Calculated properties

The initial uptake of MoO2Cl2 after the inhibitor butylphosphonic acid (100 Pa; a layer with a one-molecule gap in each cell wherever it stays) on clean Mo(110) surface versus an a-SiO₂ surface with 4.1 OH groups per nm² (precursor partial pressure 10 Pa) was studied in transition-state theory on optB88-vdW//r2SCAN+rVV10 (no better than guessing on published processes) (remark: r2SCAN+rVV10 missed its lab check on sticking probabilities; first steps on ideal surfaces, not a film's selectivity; one patch of a glass that a learned potential made; the slab has a lower form; this approach missed its lab check on selectivity; uptake on SiO2 may be too high), where its log10 of the uptake rate ratio of Mo(110) to SiO₂ at 250 °C equals -12.1.